1. Mo2Si3C5 [R3m, rhombohedral], +2% (0001) biaxial strain: PBEsol+DMFT largest long-lived d-shell local moment in the paramagnetic state 0.243 μ_B, highest instantaneous on-site magnetic moment of the d electrons 1.748 μ_B, quasi-particle mass in units of the bare band mass 1.205